First-principles data

| formula | space group | case | theory | remark | result |
|---|---|---|---|---|---|
| scandium trialuminide (Al3Sc) | Pm-3m | L1_2 structure, at 4 GPa hydrostatic pressure, shear on (111) along [11-2], other stresses relaxed, stress and strain measured from the pressurized state | PBEsol | not checked against measurements | ideal shear strength (first maximum of the true stress) 7.68 GPa; engineering shear strain γm corresponding to the stress maximum 19.6 % |
| AuAl2 | Fm-3m | fluorite-type structure, in shear on (001) along [110], other stresses relaxed | RPBE | the same calculation in r2SCAN missed its lab check; in r2SCAN an instability sets in before the peak | ideal shear strength (first maximum of the true stress) 8.88 GPa |
| Ru2Al3 | I4/mmm | Os2Al3-type structure, in shear on (010) along [100], other stresses relaxed | r2SCAN | this method missed its lab check; in r2SCAN an instability sets in before the peak | ideal shear strength (first maximum of the true stress) 28.3 GPa; ratio of ideal shear strength to shear modulus 0.204 |
| tantalum trialuminide (TaAl3) | I4/mmm | D0_22, constant P = −2 GPa, shear in the [010] direction on the (001) plane, other stress components relaxed, stress and strain relative to the hydrostatic reference | RPBE | not checked against measurements; in r2SCAN an instability sets in before the peak | ideal shear strength (first maximum of the true stress) 14.9 GPa; engineering shear strain γm corresponding to the stress maximum 28 % |
| nickel disilicide (NiSi2) | Fm-3m | fluorite structure, (001)[100] shear, other stress components relaxed | PBEsol | the same calculation in r2SCAN missed its lab check | ideal shear strength (first maximum of the true stress) 9.51 GPa |
| quicklime (CaO) | Fm-3m | sheared along [11-2] on (111), cell otherwise free to relax | RPBE | the same calculation in r2SCAN missed its lab check; in r2SCAN an instability sets in before the peak | ideal shear strength (first maximum of the true stress) 16.1 GPa |
| Ag | Fm-3m | in shear on (110) along [001], other stresses relaxed | r2SCAN | this method missed its lab check; in r2SCAN an instability sets in before the peak | ideal shear strength (first maximum of the true stress) 6.93 GPa; ratio of ideal shear strength to shear modulus 0.167 |
| tantalum monocarbide (TaC) | Fm-3m | sheared along [1-10] on (110), cell otherwise free to relax | r2SCAN | this method missed its lab check; in r2SCAN an instability sets in before the peak | ideal shear strength (first maximum of the true stress) 38.5 GPa; ratio of ideal shear strength to shear modulus 0.115 |
| TaN | P-62m | ε-phase structure, in shear on (01-10) along [2-1-10], other stresses relaxed | PBEsol | the same calculation in r2SCAN missed its lab check | ideal shear strength (first maximum of the true stress) 33.2 GPa |
| silicon dioxide (SiO2) | P4_12_12 | low cristobalite, (001)[010] shear, all other stress components relaxed | RPBE | the same calculation in r2SCAN missed its lab check; the functionals may not fail in the same way; the crystal gives way abruptly | ideal shear strength (first maximum of the true stress) 1.95 GPa |
| niobium mononitride (NbN) | Fm-3m | sheared along [-1-12] on (111), cell otherwise free to relax | PBEsol | the same calculation in r2SCAN missed its lab check; in r2SCAN the structure is unstable, or nearly so, even before it's strained; earlier instabilities weren't tested | ideal shear strength (first maximum of the true stress) 27.1 GPa |
| silicon (Si) | P6_3/mmc | hexagonal-diamond structure, in shear on (0001) along [1-100], other stresses relaxed | RPBE | the same calculation in r2SCAN missed its lab check | ideal shear strength (first maximum of the true stress) 8.70 GPa |
| TiAl | P4/mmm | L10 structure, in shear on (111) along [1-10], other stresses relaxed | RPBE | the same calculation in r2SCAN missed its lab check | ideal shear strength (first maximum of the true stress) 7.10 GPa |
| carbon (C) | P6_3/mmc | graphite-like structure, under pure shear stress on (10-10) along [-12-10] | r²SCAN+rVV10 | this method missed its lab check; in r2SCAN+rVV10 an instability sets in before the peak | ideal shear strength (first maximum of the true stress) 113.5 GPa; ratio of ideal shear strength to shear modulus 0.247 |
| magnesium fluoride (MgF2) | P4_2/mnm | rutile-type, (001)[010] shear, all other stress components relaxed | r2SCAN | this method missed its lab check; the crystal gives way abruptly | ideal shear strength (first maximum of the true stress) 17.0 GPa |
| TaSi2 | P6222 | C40 structure, in shear on (0001) along [01-10], other stresses relaxed | RPBE | the same calculation in r2SCAN missed its lab check | ideal shear strength (first maximum of the true stress) 18.8 GPa |